Computed values

Q: What does r²SCAN give for Al3Ga3PSb5 (Pmm2, #25)?
A: The calculated largest energy gap near the Fermi level is 0.712 eV and the calculated energy separation between the highest filled and lowest empty states is 0.712 eV.

Q: What does B3LYP give for S substituting for O (3-fold site) in SnSiO4 (Cmmm) (1 in 16) (remark: doubtful: the cell isn't fully relaxed)?
A: The calculated largest energy gap near the Fermi level is 2.897 eV and the calculated energy separation between the highest filled and lowest empty states is 2.897 eV.

Task: estimate the RS-DDH result for a neutral vacant As site (Va_As) in InAsO4 (indium orthoarsenate) (Cmcm, #63) (calculated in a cell of 36 atoms).
Answer: calculated largest energy gap near the Fermi level 3.075 eV, calculated energy separation between the highest filled and lowest empty states 3.075 eV, total magnetization of the cell 1 Bohr magnetons and maximum local spin moment 0.323 Bohr magnetons

Q: What does r²SCAN+rVV10 give for AlGaCu2Se4 (I-42m, #121)?
A: The calculated largest energy gap near the Fermi level is 0.649 eV and the calculated energy separation between the highest filled and lowest empty states is 0.649 eV.
Measurements on CuAl0.5Ga0.5Se2 (alloy) find a band gap of 2.21 eV (single crystal, 10 K, from A exciton series, wavelength-modulated reflectivity).